Calculated properties

1. rhombohedral AlCdSbTe (R3m), temperature: 600, bands: hse06, doping: 20: Boltzmann transport with scattering in proportion to the density of states (r2SCAN's bands fitted to HSE06's, with spin-orbit coupling) thermopower at 600 K for electron doping of 10²⁰ cm⁻³ in the DOS scattering model 33 uV/K, p-type Seebeck coefficient S (10²⁰ cm⁻³, 600 K, DOS-proportional scattering) 76 uV/K
2. ZnS (P6222), temperature: 600, doping: 20: scattering in proportion to the density of states in r2SCAN with spin-orbit coupling thermopower at 600 K for electron doping of 10²⁰ cm⁻³ in the DOS scattering model -9 uV/K, p-type Seebeck coefficient S (10²⁰ cm⁻³, 600 K, DOS-proportional scattering) 79 uV/K
3. Pb2TeS (R-3m), temperature: 600, bands: hse06, doping: 20: Boltzmann transport with scattering in proportion to the density of states (r2SCAN's bands fitted to HSE06's, with spin-orbit coupling) thermopower at 600 K for electron doping of 10²⁰ cm⁻³ in the DOS scattering model -26 uV/K, p-type Seebeck coefficient S (10²⁰ cm⁻³, 600 K, DOS-proportional scattering) 7 uV/K